First-principles data

Si/Ti co-substituted Pca2₁ ZrO2 (Si on 3.12% of cation sites, Ti on 3.12% of cation sites) (fully relaxed, single Zr30SiTiO64 SQS) was studied in DFT-PBEsol (remark: not checked against measurements; the polar phase is strongly distorted), where its lattice constant a equals 5.263 Å, its lattice constant b equals 5.050 Å and its lattice constant c equals 5.061 Å.
planar-constrained hexagonal h-AlN with 25% of the cations replaced by Dy (fully relaxed, single Al36Dy12N48 SQS) was studied in DFT-PBEsol (remark: not checked against measurements), where its lattice constant a equals 3.463 Å and its lattice constant c equals 4.466 Å.
Within r2SCAN+rVV10, anatase TiO2 with 1 S for O in 16 formula units (stress-free, space group P1, the ideal anatase cell's axes a ≤ b) (remark: not checked against measurements; functionals give different space groups) is found to have a lattice constant a of 3.776 Å, a lattice constant b of 3.815 Å, a lattice constant c of 9.593 Å, a volume per formula unit of 34.55 Å³ and a largest deviation of a cell angle from 90° of 0.4 degrees.
Within DFT (LDA), perovskite KTaO3 with 4 Nb for Ta in 8 formula units (one quasi-random cell, stress-free, space group Cc, pseudocubic axes a ≤ b ≤ c) (remark: not checked against measurements) is found to have a lattice constant a of 3.959 Å, a lattice constant b of 3.959 Å, a lattice constant c of 3.959 Å, a volume per formula unit of 62.06 Å³ and a mean bond angle at the anions that join octahedra of 176.6 degrees.
polar orthorhombic (Pca21) Hf0.5Zr0.5O2 with La on 6.25% of the cation sites and Ta on 6.25% of the cation sites ((001) film at +2% biaxial strain, one quasi-random Hf14Zr14La2Ta2O64 cell) was studied in DFT-PBEsol (remark: not checked against measurements), where its lattice constant a equals 5.368 Å, its lattice constant b equals 5.173 Å and its lattice constant c equals 5.032 Å.
Within DFT-r2SCAN, ZB Zn0.67Mg0.33O:Na (Na on 8.33% of cation sites, compensating V_O on 4.17% of O sites) (fully relaxed, single Zn28Mg16Na4O46 SQS) (remark: not checked against measurements) is found to have a lattice constant a of 4.599 Å.
Within r2SCAN+rVV10, AlN in the flat-layer P6_3/mmc-type hexagonal structure (planarity imposed), with Mg on 8.33% and Zr on 8.33% of cation sites (epitaxial constraint: wurtzite-phase (0001), biaxial strain -2%, single quasirandom configuration, Al40Mg4Zr4N48) (remark: not checked against measurements) is found to have a lattice constant a of 3.111 Å and a lattice constant c of 4.624 Å.
Within DFT-r2SCAN, layered hexagonal (held flat) GaN with Li on 12.5% of the cation sites and Ta on 12.5% of the cation sites (stress-free, one quasi-random Ga36Li6Ta6N48 cell) (remark: not checked against measurements) is found to have a lattice constant a of 3.355 Å and a lattice constant c of 4.668 Å.
AlN in the flat-layer P6_3/mmc-type hexagonal structure (planarity imposed), with Zn on 16.7% and Si on 16.7% of cation sites (epitaxial constraint: wurtzite-phase (0001), biaxial strain 0%, single quasirandom configuration, Al32Zn8Si8N48) was studied in DFT-r2SCAN (remark: not checked against measurements), where its lattice constant a equals 3.103 Å and its lattice constant c equals 4.640 Å.
Within DFT (LDA), wurtzite ZnO alloyed with Mn at 25% of the cation sites (fully relaxed, single Zn36Mn12O48 SQS) (remark: not checked against measurements; an electronic state is unsure) is found to have a lattice constant a of 3.212 Å and a lattice constant c of 5.198 Å.
Zr-doped layered hexagonal Al0.75Sc0.25N with charge-compensating cation vacancies (Zr on 6.25%, vacancies on 2.08% of cation sites), layers held flat (epitaxial constraint: wurtzite-phase (0001), biaxial strain 0%, single quasirandom configuration, Al32Sc12Zr3N48) was studied in DFT (LDA) (remark: not checked against measurements), where its lattice constant a equals 3.260 Å and its lattice constant c equals 4.429 Å.
Al,Gd-codoped polar orthorhombic (Pca2_1) HfO2 with Al on 6.25% and Gd on 6.25% of the cation sites and compensating vacancies on 3.12% of the O sites (fully relaxed, single Hf28Al2Gd2O62 SQS) was studied in DFT-PBEsol (remark: not checked against measurements; the polar phase is strongly distorted), where its lattice constant a equals 5.194 Å, its lattice constant b equals 5.055 Å and its lattice constant c equals 5.055 Å.
Within r2SCAN+rVV10, La/V co-substituted Pca2₁ Hf0.5Zr0.5O2 (La on 9.38% of cation sites, V on 9.38% of cation sites) (fully relaxed, single Hf13Zr13La3V3O64 SQS) (remark: not checked against measurements; the polar phase is strongly distorted) is found to have a lattice constant a of 5.384 Å, a lattice constant b of 5.069 Å and a lattice constant c of 5.117 Å.
perovskite-phase SrHfO3 with 1 indium substituted for hafnium and 1 hydrogen interstitial for every 8 formula units (lowest-energy configuration found, zero stress, space group P1, pseudocubic axes with a ≤ b ≤ c) was studied in r2SCAN+rVV10 (remark: not checked against measurements), where its lattice constant a equals 4.074 Å, its lattice constant b equals 4.089 Å, its lattice constant c equals 4.101 Å, its volume per formula unit equals 68.32 Å³, its mean bond angle at the anions that join octahedra equals 156.3 degrees and its largest deviation of a cell angle from 90° equals 0.5 degrees.
Within DFT-HSE06, Hf0.75Zr0.25O2:Y (Pca2₁, 12.5% cation-site substitution, 3.12% of O sites vacant for charge balance) (fully relaxed, single Hf21Zr7Y4O62 SQS) (remark: not checked against measurements) is found to have a lattice constant a of 5.261 Å, a lattice constant b of 5.078 Å and a lattice constant c of 5.126 Å.
wurtzite ZnO with Zr on 4.17% of the cation sites and compensating vacancies on 4.17% of the cation sites (stress-free, one quasi-random Zn44Zr2O48 cell) was studied in r2SCAN+rVV10 (remark: not checked against measurements), where its lattice constant a equals 3.247 Å and its lattice constant c equals 5.137 Å.